Simulation summary

AuAg2Cd [Fm-3m] | DFT (r2SCAN) | density of states N(E) averaged over approximately EF ± 0.2 eV: 0.273 states/eV per atom | average electron speed at the Fermi level: 13.99 10⁵ m/s
hexagonal W2AlN [#194] | DFT-PBE | density of states N(E) averaged over approximately EF ± 0.2 eV: 0.511 states/eV per atom
cubic copper [#225] | DFT (r2SCAN) | density of states N(E) averaged over approximately EF ± 0.2 eV: 0.286 states/eV per atom | average electron speed at the Fermi level: 11.62 10⁵ m/s
monoclinic Pt2PdNiGe4 [#6], 4.5 GPa | optB88-vdW | density of states N(E) averaged over approximately EF ± 0.2 eV: 0.300 states/eV per atom
rhombohedral Ti2CN [#166] | DFT (LDA) | density of states N(E) averaged over approximately EF ± 0.2 eV: 0.322 states/eV per atom | average electron speed at the Fermi level: 6.148 10⁵ m/s
orthorhombic CoCu2Al3 [#42], 2.5 GPa | DFT-PBE | density of states N(E) averaged over approximately EF ± 0.2 eV: 0.527 states/eV per atom
monoclinic CoPdGe2 [#4] | DFT-PBE | density of states N(E) averaged over approximately EF ± 0.2 eV: 0.512 states/eV per atom
orthorhombic NbCd [#51] | DFT-PBEsol | density of states N(E) averaged over approximately EF ± 0.2 eV: 0.779 states/eV per atom | average electron speed at the Fermi level: 3.833 10⁵ m/s
monoclinic Pt4Zn3Ga3 [#10] | DFT-PBE | density of states N(E) averaged over approximately EF ± 0.2 eV: 0.371 states/eV per atom
hexagonal Sn2CGe [#186], biaxially strained by +2% in the (0001) plane | DFT (r2SCAN) | density of states N(E) averaged over approximately EF ± 0.2 eV: 0.142 states/eV per atom
trigonal Sn4C3Ge [#156] | DFT (r2SCAN) | density of states N(E) averaged over approximately EF ± 0.2 eV: 0.176 states/eV per atom
hexagonal TlIn2 [#191] | DFT-PBE (remark: doubtful) | density of states N(E) averaged over approximately EF ± 0.2 eV: 0.526 states/eV per atom | average electron speed at the Fermi level: 9.235 10⁵ m/s